With LAK, we obtain for Heusler HfNi2Al (Fm-3m) an electronic DOS in a window of about ±0.2 eV centered on the Fermi energy of 0.686 states/eV per atom and a Fermi-surface average of vF of 3.828 10⁵ m/s.

Calculations on Ni1 Ru5 (P4/mmm) with PBEsol yield an electronic DOS in a window of about ±0.2 eV centered on the Fermi energy of 1.237 states/eV per atom, a Hill shear modulus of 176.2 GPa, a Hill-averaged Young's modulus of 445.7 GPa, an elastic constant C11 of 589.4 GPa, an elastic constant C12 of 130.3 GPa and an elastic constant C13 of 241.2 GPa.

With r2SCAN, we obtain for Y3Mg (Pm-3m) (on the lattice of Y3Al) an electronic DOS in a window of about ±0.2 eV centered on the Fermi energy of 1.361 states/eV per atom, a Fermi-surface average of vF of 2.457 10⁵ m/s, an intraband plasma frequency ωp (isotropic average) of 3.262 eV and a bulk resistivity × MFP, directional mean of 13.14 10⁻¹⁶ Ω m².

With HSE06, we obtain for C4 Cr2 Hf1 Si1 (P3m1) an electronic DOS in a window of about ±0.2 eV centered on the Fermi energy of 0.152 states/eV per atom, a Hill shear modulus of 52.06 GPa, a Hill-averaged Young's modulus of 143.9 GPa, an elastic constant C11 of 324.6 GPa, an elastic constant C12 of 175.0 GPa and an elastic constant C13 of 125.1 GPa.

With TM, we obtain for 211 MAX phase vanadium aluminum carbide (ε_biax = -1.5% in the (11-20) plane) an electronic DOS in a window of about ±0.2 eV centered on the Fermi energy of 0.537 states/eV per atom, a strain energy of 6.830 meV/atom and a mean in-plane stress σ∥ (positive = tensile) of -6.314 GPa.

Calculations on Co1 Ir4 Ni1 (P4/mmm) with r2SCAN+rVV10 yield an electronic DOS in a window of about ±0.2 eV centered on the Fermi energy of 1.077 states/eV per atom, a near-EF spin polarization of -2.15 % and a max. atomic spin moment ms of 1.819 μ_B.

With rVV10, we obtain for 1T-silicon ditelluride (+1% [11-20] uniaxial strain) (remark: doubtful) an electronic DOS in a window of about ±0.2 eV centered on the Fermi energy of 0.524 states/eV per atom.

Calculations on Si1 Te3 Tl1 (C2/m) with r2SCAN+SOC yield an electronic DOS in a window of about ±0.2 eV centered on the Fermi energy of 0.297 states/eV per atom.

With PBEsol, we obtain for Mo1 Ta4 (R-3m) (+0.75% [11-20] uniaxial strain) an electronic DOS in a window of about ±0.2 eV centered on the Fermi energy of 1.047 states/eV per atom, a strain energy of 0.564 meV/atom and a uniaxial stress (+ tensile, − compressive) of 1.324 GPa.

With HSE12s, we obtain for Au2 Hg2 Mg1 Y1 (P-3m1) (constrained to the MgYAu2Zn2 lattice) an electronic DOS in a window of about ±0.2 eV centered on the Fermi energy of 0.372 states/eV per atom.

With AM05, we obtain for TiRh2Al3 (P4/mmm) an electronic DOS in a window of about ±0.2 eV centered on the Fermi energy of 0.412 states/eV per atom.

Calculations on Ca1 Mg1 (Pm-3m) (constrained to the CaZn lattice) with HSE12s yield an electronic DOS in a window of about ±0.2 eV centered on the Fermi energy of 0.712 states/eV per atom and a Fermi-surface average of vF of 6.493 10⁵ m/s.

Calculations on Ir1 Rh2 V3 (C2/m) with r2SCAN yield an electronic DOS in a window of about ±0.2 eV centered on the Fermi energy of 1.033 states/eV per atom.

With r2SCAN, we obtain for YPd5Ga (P4/mmm) an electronic DOS in a window of about ±0.2 eV centered on the Fermi energy of 0.309 states/eV per atom.

Calculations on Nb2 Si2 Ti1 (P4/mbm) with BLYP yield an electronic DOS in a window of about ±0.2 eV centered on the Fermi energy of 0.324 states/eV per atom.

Calculations on Ag1 Pd1 Ti2 (Fm-3m) with vdW-DF2 yield an electronic DOS in a window of about ±0.2 eV centered on the Fermi energy of 1.455 states/eV per atom, a Fermi-surface average of vF of 2.156 10⁵ m/s, a near-EF spin polarization of 27.98 % and a max. atomic spin moment ms of 0.679 μ_B.